{"formula": "monoclinic terbium oxide hydroxide(0 0 1) surface", "case": "atoms: as cut, against: GaAs", "xc": "r2SCAN+rVV10", "remark": "4f levels left out", "semilocal ionisation potential IP = E_vac − EV [eV]": 7.92, "semilocal EA [eV]": 3.44}
{"formula": "CaVSiO5", "sg": "No. 14", "case": "neutral Si vacancy", "xc": "r2SCAN+U", "change in total supercell magnetisation on introducing a vacancy [μ_B]": 0.00}